Computed values

DFT-PBEsol gives Mo₂CuGa (space group Pmmm) (remark: without LO-TO splitting) a highest-frequency Γ mode without LO–TO splitting of 259 cm⁻¹.
SevenNet-l3i5 (machine-learned potential) predicts that La₄BiSbO₄ (space group Cmmm) has a ΔH_f of -2.72 eV atom⁻¹.
rVV10 predicts that 1T-VSe₂ (space group P-3m1) (-2% strain applied along the [0001] axis) has a lowest ω_opt(Γ) (< 0 if imaginary) of 136.8 cm⁻¹.
DFT-HSE06 predicts that Ta₄ZrNbW₂Co₄ (space group Amm2) (-0.75% isotropic strain within the (001) plane) has a theoretical bandgap of 0.00 eV.